Task: estimate the r2SCAN+rVV10 result for Al2Se3 in Cc.
Answer: rms displacement along one axis at 298 K (Al) 0.102 Å and rms displacement along one axis at 298 K (Se) 0.105 Å

Q: What does r2SCAN and r2SCAN+rVV10 give for CaInBr3 in Cmcm?
A: The highest polar longitudinal frequency is 248 cm-1.

Q: What does HSE06 with spin–orbit coupling give for conduction electrons in NaPF$_{6}$ in No. 225?
A: The Seebeck coefficient at 600 K (doping 1e+18 per cm³) is -525 μV/K, the Seebeck coefficient at 600 K (doping 1e+19 per cm³) is -329 μV/K and the Seebeck coefficient at 600 K (doping 1e+20 per cm³) is -148 μV/K.

Q: What does r2SCAN+rVV10 give for Sr$_{2}$ZrSe$_{4}$ in No. 55 (remark: has imaginary modes)?
A: The most imaginary phonon frequency is -26 cm-1, the highest phonon frequency is 264 cm-1 and the highest longitudinal phonon frequency at gamma is 264 cm-1.